First-principles data

RPBE//r2SCAN+rVV10 run on Si(110), with one H on each top Si atom, etch step Cl2(g) → Cl (on a further Si) + Cl (on the site's own Si and its neighbour H), with the surface's Si-H (the named bond) parted (the first reaction of Cl2 near the Si-H end group's bond of (*Si)(*SiH)2SiH), 1.25 nm² cell (remark: not checked against measurements) finished: adsorption energy before reaction (negative if bound) = 0.02 eV, reaction energy (from the separated reactants to the product) = 0.07 eV
r2SCAN+rVV10 run on α-cristobalite SiO2(101) with 4.9 single silanols per nm², reaction O-MoCl2(OH)2* + H2O → O-MoCl(OH)3* + HCl (co-reactant's ligand exchange; following O-H* + MoCl5 → O-MoCl4* + HCl and then O-MoCl4* + H2O → O-MoCl3(OH)* + HCl and then O-MoCl3(OH)* + H2O → O-MoCl2(OH)2* + HCl; the grafted Mo is bonded to one O of the surface), 1.63 nm² cell (remark: not checked against measurements) finished: adsorption energy before reaction (negative if bound) = -0.86 eV, reaction energy (from the separated reactants to the separated products, at the best site found) = 0.06 eV